Simulation summary

Task: estimate the HSE06 result for trigonal Tm2CdO2Cl4 (P-3m1, #164) (remark: 4f levels left out).
Answer: calculated band gap E_g 5.52 eV

Task: estimate the HSE06 result for hexagonal CaGa2N2 (P63/mmc, #194).
Answer: calculated band gap E_g 2.42 eV

Q: What does HSE06 give for CsRb2VTe4 (Pnma)?
A: The calculated band gap E_g is 1.56 eV.

Q: What does r²SCAN give for monoclinic TlBiO2 (P2/c, #13)?
A: The calculated band gap E_g is 1.62 eV.

Task: estimate the r²SCANh result for tetragonal zinc tantalate (P42/nmc, #137).
Answer: calculated band gap E_g 4.25 eV
In experiments on ZnTa2O6 (Pbcn), the band gap is 4.36 eV.

Task: estimate the HSE06 result for Sr2HfO4 (P42/ncm).
Answer: calculated band gap E_g 5.42 eV

Task: estimate the HSE06 result for rhombohedral nitric acid monohydrate (R3, #146).
Answer: calculated band gap E_g 5.75 eV

Q: What does HSEsol give for Be4GeTe5 (P3m1)?
A: The calculated band gap E_g is 1.44 eV.

Task: estimate the HSE06 result for calcium ferrite-type CaAl2O4 (Pnma).
Answer: calculated band gap E_g 6.75 eV

Task: estimate the G0W0 with spin-orbit coupling result for rhombohedral magnesium indium telluride (R-3m, #166).
Answer: calculated band gap E_g 1.26 eV

Q: What does r²SCAN+rVV10 give for monoclinic NiPdS3 (P21/m, #11)?
A: The calculated band gap E_g is 0.30 eV.

Task: estimate the HSE06 result for rhombohedral Tl2SrTe2 (R-3m, #166).
Answer: calculated band gap E_g 1.49 eV